Computed values

- tetragonal ZnGeP2(100) on a tetragonal CuBSe2(101) substrate: r2SCAN+rVV10 with HSE06 band edges VBM of ZnGeP2 relative to CuBSe2 0.191 eV, CBM of ZnGeP2 relative to CuBSe2 -0.286 eV
- cubic ZrB12(100)/orthorhombic InGaN2(010) [wurtzite (10-10)] interface: r2SCAN+rVV10 closest atomic contact across the interface 1.48 Å, interface dipole 0.835 eV
- tetragonal BPO4(100)/tetragonal BaAl2Te4(100) interface: r2SCAN+rVV10 separation work 0.174 J/m2, closest atomic contact across the interface 3.06 Å, interface dipole -0.534 eV
- hexagonal Tc(10-10)/B1 MgO(100) interface: r2SCAN+rVV10 (remark: this method failed a lab check: work of separation) separation work 1.03 J/m2
- tetragonal Mo2N(001)/orthorhombic Zn2SnO4(001) [spinel (100)] interface: r2SCAN+rVV10 closest atomic contact across the interface 2.10 Å, interface dipole 0.00975 eV
- rhombohedral Ga7InHg4O16 (space group R-3m): r2SCAN+rVV10 E_f -1.60 eV/atom
- B1 LiF(100)/palmierite-type Ba3V2O8(01-15) interface: r2SCAN+rVV10 separation work 0.576 J/m2, closest atomic contact across the interface 1.97 Å, interface dipole -0.579 eV
- Fm-3m Ca(100) on Fm-3m CaS(100): r2SCAN+rVV10 closest atomic contact across the interface 2.82 Å, interface dipole 0.564 eV
- hexagonal NbSi2(10-10)/tetragonal CdSnP2(110) interface: r2SCAN+rVV10 with HSE06 band edges (remark: this method failed a lab check: a barrier's change between two metals on one substrate) Schottky barrier height for electrons 0.419 eV, Schottky barrier height for holes 0.780 eV
- ML TiS3/TiS2 interface: r2SCAN+rVV10 work of adhesion W_adh for rigid separation 0.291 J/m2, interfacial spacing 3.28 Å, WF of the contact 5.92 eV, vacuum level shift on adding the 2D layer -0.337 eV
- Y on AlSb(001): r2SCAN with HSE06 band edges (remark: this method failed a lab check: a barrier's change between two contacts on one III–V crystal; this method failed a lab check: a barrier's change between two nitrides or other such compounds on Si or Ge) Schottky barrier height for electrons 0.565 eV, Schottky barrier height for holes 1.01 eV
- ML Sb2Te3/Ta(110) interface: r2SCAN+rVV10 with HSE06 band edges (remark: the sheet didn't stay whole; this method failed a lab check: a barrier's change between two contacts, against spectra) Schottky barrier height for electrons -0.151 eV, Schottky barrier height for holes 0.885 eV
- trigonal CaO2H2(0001)/orthorhombic Cu2ZnSiS4(010) interface: r2SCAN+rVV10 separation work 0.267 J/m2, closest atomic contact across the interface 2.61 Å, interface dipole -0.374 eV
- cubic SrO(100)/rhombohedral CsICl2(12-32) interface: r2SCAN+rVV10 separation work 0.219 J/m2, closest atomic contact across the interface 3.16 Å, interface dipole -0.137 eV
- tetragonal Ti5Te4(110)/orthorhombic Zn2SnO4(010) [spinel (110)] interface: r2SCAN+rVV10 closest atomic contact across the interface 1.70 Å, interface dipole -0.445 eV
- HfN(110) with an Os(0001) overlayer: r2SCAN+rVV10 ideal work of separation (W_sep) 4.08 J/m2, W_adh (upper limit 2 × metal surface energy) 4.08 J/m2, contact angle θ 83.1 degrees, interfacial separation 2.34 Å
- orthorhombic BaB2Se6(001)/cubic CaS(100) interface: r2SCAN+rVV10 separation work 0.276 J/m2, closest atomic contact across the interface 3.34 Å, interface dipole 0.0929 eV
- F-43m AlSb(110) on P-3m1 CaMg2N2(0001): r2SCAN+rVV10 with HSE06 band edges VBM of AlSb relative to CaMg2N2 0.411 eV, CBM of AlSb relative to CaMg2N2 -1.34 eV
- NaCl-type NaI(100)/orthorhombic BaI2(001) interface: r2SCAN+rVV10 separation work 0.293 J/m2, closest atomic contact across the interface 3.14 Å, interface dipole -0.0563 eV
- ML MoSSe (Se side down)/IrO2(110) interface: r2SCAN+rVV10 work of adhesion W_adh for rigid separation 0.439 J/m2, interfacial spacing 2.44 Å, WF of the contact 6.06 eV, vacuum level shift on adding the 2D layer 0.0883 eV
- inverse perovskite Ti3AlN(111)/α-GaF3(0001) interface, fit 2: r2SCAN+rVV10 (remark: this method failed a lab check: work of separation) separation work 3.49 J/m2
- cubic CdF2(111) on a rhombohedral YOF(0001) substrate: r2SCAN+rVV10 with HSE06 band edges VBM of CdF2 relative to YOF -2.40 eV, CBM of CdF2 relative to YOF -3.84 eV
- tetragonal Ta2Ni(110)/orthorhombic Ge2ON2(110) interface: r2SCAN+rVV10 (remark: this method failed a lab check: work of separation) separation work 3.68 J/m2
- YPO4(100) with an Ir(001) overlayer: r2SCAN+rVV10 interfacial separation 2.00 Å